Simulation summary

We ran transition-state theory on HSE06-D3(BJ)//r2SCAN+rVV10 on the reaction O-H* + MoO2Cl2 → O-MoO2Cl* + HCl at a full inhibitor layer of butylsilane (bound by SiH3(nBu) + H* → SiC4H11* + H2; 2.7 per nm²) on amorphous Al2O3 surface bearing 7.2 OH groups per nm² (1.11 nm² surface unit cell, gas-phase pressure of 10 Pa) (remark: not checked against measurements; one patch of a glass that a learned potential made; the slab has a lower form; with estimated vibrations) and found that its Arrhenius activation energy Ea with the adsorbed state as initial state, T = 400 °C is 0.44 eV, its log10 of the rate constant from the adsorbed state in s⁻¹ at 400 °C is 9.9, its common logarithm of the rate coefficient for the reverse process (per second) at 400 °C is 10.7 and its log10 of the probability of reaction per gas-surface collision at 400 °C is -1.5. We ran optB88-vdW//r2SCAN+rVV10 on the reaction Mo(cht)(CO)3 → C10H7MoO3* + H* (by C-H scission, on the surface's metal atoms; Mo(cht)(CO)3 = tricarbonyl(cycloheptatriene)molybdenum) at a full inhibitor layer of ethanol (bound by EtOH → C2H5O* + ½ H2; 6.7 per nm²), less one molecule per cell, on clean TiN(100) (lateral cell area: 1.78 nm²) (remark: not checked against measurements; a product has no bond to the surface, and might desorb) and found that its adsorbed-product state energy with respect to the isolated reactants is 0.67 eV. When the reaction N-H* + Hf(NEtMe)4 → N-Hf(NEtMe)3* + HNEtMe (Hf(NEtMe)4 = tetrakis(ethylmethylamido)hafnium) on NH2-terminated α-cristobalite SiO2(101) (4.9 NH2/nm²) (lateral cell area: 1.63 nm²) is calculated with r2SCAN+rVV10 (remark: the slab has a lower form; the surface is metastable, as it has a lower form), the length of the new Hf-N bond in the product is 2.06 Å. We ran rev-vdW-DF2//r2SCAN+rVV10 on the reaction Hf(NMe2)4 → C8H23HfN4* + H* (by C-H scission; Hf(NMe2)4 = tetrakis(dimethylamido)hafnium) at a full inhibitor layer of (dimethylamino)dimethyl(octyl)silane (bound by SiMe2(nOct)(NMe2) → SiC11H26N* + CH3*; 1.3 per nm²) on bare W(110) (1.48 nm² cell) (remark: not checked against measurements; its electronic state is in doubt) and found that its activation barrier from the adsorbed state is 1.09 eV and its adsorbed-product state energy with respect to the isolated reactants is -0.27 eV. We ran transition-state theory on ωB97M-V//r2SCAN+rVV10 on the reaction Mo(NMe2)3* + H2 → MoH(NMe2)2* + HNMe2 on amorphous HfO2 (6.7 OH per nm²) with Mo(NMe2)4 chemisorbed at a surface O-H site as O-Mo(NMe2)3* after loss of one dimethylamine molecule (1.19 nm² surface unit cell, gas-phase pressure of 10 Pa) (remark: not checked against measurements; one patch of a glass that a learned potential made; the precursor's own reaction is doubtful) and found that its Arrhenius activation energy Ea with the adsorbed state as initial state, T = 250 °C is 0.80 eV, its log10 of the rate constant from the adsorbed state in s⁻¹ at 250 °C is 3.5, its common logarithm of the rate coefficient for the reverse process (per second) at 250 °C is 4.2, its Ea for desorption of the gaseous product (Arrhenius, 250 °C) is 0.74 eV, its log10 of the desorption rate constant of the gaseous product in s⁻¹ at 250 °C is 10.0 and its log10 of the probability of reaction per gas-surface collision at 250 °C is -9.6. When the reaction [C8H17S]* + RuO4 → [C8H17S]ORuO3* at a full inhibitor layer of 1-octanethiol (bound by OctSH → C8H17S* + ½ H2; 5.7 per nm²) on bare Ru(0001) (1.57 nm² cell) is calculated with r2SCAN+rVV10 (remark: not checked against measurements; the top may be a constrained point on the way into the layer), the saddle-point energy relative to the isolated reactants is 0.09 eV. We ran rev-vdW-DF2//r2SCAN+rVV10 on the reaction [C8H17O3P]H* + Ru(EtCp)2 → [C8H17O3P]Ru(EtCp)* + EtCpH (Ru(EtCp)2 = bis(ethylcyclopentadienyl)ruthenium) at a full inhibitor layer of octylphosphonic acid (bound by OctPO3H2 → PC8H18O3* + ½ H2; 5.4 per nm²), less one molecule per cell, on bare Cu(111) (1.48 nm² cell) (remark: not checked against measurements; from a constrained structure, not a true saddle; the reference layer relaxed to a lower form) and found that its saddle-point energy relative to the isolated reactants is 7.26 eV and its activation barrier from the adsorbed state is 7.69 eV. When the reaction RuO(μ-O)2* + H2 → RuH(OH)(μ-O)2* on Si(100)-(2×1), with one H on each dimer atom, carrying the product of RuO4 → RuO3* + O* (with further changes of bonds, opening one of the surface's Si-Si bonds, with one of its O inserted into a bond of the surface) (1.18 nm² surface unit cell, gas-phase pressure of 10 Pa) is calculated with transition-state theory on rev-vdW-DF2//r2SCAN+rVV10 (remark: not checked against measurements; its electronic state is in doubt; other bonds change too; the precursor's own reaction is doubtful; the reference surface relaxed to a lower form; the surface rearranged as it relaxed), the common logarithm of the rate coefficient for the reverse process (per second) at 250 °C is 4.0. We ran optB88-vdW//r2SCAN+rVV10 on the reaction O-H* + Ru(EtCp)2 → O-Ru(EtCp)* + EtCpH (Ru(EtCp)2 = bis(ethylcyclopentadienyl)ruthenium) at a full inhibitor layer of butylphosphonic acid (bound by BuPO3H2 → PC4H10O3* + H*; 2.8 per nm²) on wurtzite CoO(0001) with 5.7 bridging OH per nm² (a model of cobalt's native oxide) (1.40 nm² cell) (remark: not checked against measurements; an unconfirmed saddle; this method nearly closes the oxide's gap) and found that its saddle-point energy relative to the isolated reactants is 2.86 eV, its activation barrier from the adsorbed state is 4.15 eV and its shift of the transition-state energy by the inhibitor, inhibited less uninhibited surface, each at its best site is 2.23 eV. We ran rev-vdW-DF2//r2SCAN+rVV10 on the reaction [C5H5N]* + Ru(tmm)(CO)3 → [C5H5N]Ru(tmm)(CO)2* + CO (Ru(tmm)(CO)3 = tricarbonyl(trimethylenemethane)ruthenium) at a full inhibitor layer of pyridine (bound by pyridine → pyridine*; 1.9 per nm²) on amorphous-like RuO2 layer on Ru(0001) with 3.8 surface OH per nm² (modelling Ru's native oxide) (lateral cell area: 1.57 nm²) (remark: not checked against measurements; from a constrained structure, not a true saddle; its electronic state is in doubt; one patch of a glass that a learned potential made; other bonds change too; the reference layer relaxed to a lower form; the true top may be higher) and found that its saddle-point energy relative to the isolated reactants is 1.91 eV and its activation barrier from the adsorbed state is 2.82 eV. We ran RPBE//r2SCAN+rVV10 on the reaction Ru(EtCp)(dmpd) → C14H19Ru* + H* (by C-H scission; Ru(EtCp)(dmpd) = (2,4-dimethylpentadienyl)(ethylcyclopentadienyl)ruthenium) on Co(0001) (clean surface) (lateral cell area: 0.84 nm²) (remark: r2SCAN+rVV10 missed its lab check on barriers; a lower, reacted state exists; crowded by its periodic images; the saddle may be that of another motion) and found that its activation barrier from the adsorbed state is 1.41 eV. When the reaction Ru(tmm)(CO)3 → Ru(CO)3* + tmm* (Ru(tmm)(CO)3 = tricarbonyl(trimethylenemethane)ruthenium) on Mo(110)-(2×1)-O (0.5 ML, threefold hollow sites) (lateral cell area: 1.12 nm²) is calculated with optB88-vdW//r2SCAN+rVV10 (remark: r2SCAN+rVV10 missed its lab check on barriers; a lower, reacted state exists; crowded by its periodic images), the activation barrier from the adsorbed state is 0.46 eV. We ran HSE06-D3(BJ)//r2SCAN+rVV10 on the reaction Ru(EtCp)* + H2 → RuH(EtCp)* + H* (with that H on an atom that held the fragment) on amorphous Ta2O5 with adsorbed O-Ru(EtCp)* (OH density 4.7 per nm²) from the reaction of Ru(EtCp)(dmpd) with O-H* that releases dimethylpentadiene (Hdmpd) (lateral cell area: 1.27 nm²) (remark: not checked against measurements; a bond of the adsorbed molecule is much longer than in the gas; one patch of a glass that a learned potential made; the precursor's own reaction is doubtful; the slab has a lower form) and found that its activation barrier from the adsorbed state is 1.21 eV. When the reaction C4H10O3P* → C4H9O3P + H* at a full inhibitor layer of butylphosphonic acid (bound by BuPO3H2 → PC4H10O3* + ½ H2; 4.8 per nm²) on Pt(111) (clean surface) (lateral cell area: 1.67 nm²) is calculated with transition-state theory on optB88-vdW//r2SCAN+rVV10 (remark: r2SCAN+rVV10 missed its lab check on layers' densities and losses; other bonds change too; the reference surface relaxed to a lower form), the Ea for desorption of the gaseous product (Arrhenius, 250 °C) is 2.53 eV and the log10 of the desorption rate constant of the gaseous product in s⁻¹ at 250 °C is -3.0. When the reaction Ru(dmbd)(CO)3 → Ru(dmbd)(CO)2* + CO (Ru(dmbd)(CO)3 = tricarbonyl(2,3-dimethylbutadiene)ruthenium) on hydroxylated rutile SnO2(110), with 4.7 terminal OH and 4.7 bridging OH per nm² (1.29 nm² cell, gas at 10 Pa) is calculated with transition-state theory on rev-vdW-DF2//r2SCAN+rVV10 (remark: this method missed its lab check on sticking probabilities; sensitive to the slab's thickness), the log10 of the net rate per site in s⁻¹ at 150 °C, ignoring competing reactions is -10.8, the log10 of the net rate per site in s⁻¹ at 250 °C, ignoring competing reactions is -8.7, the log10 of the net rate per site in s⁻¹ at 350 °C, ignoring competing reactions is -7.4 and the log10 of the net rate per site in s⁻¹ at 450 °C, ignoring competing reactions is -6.4.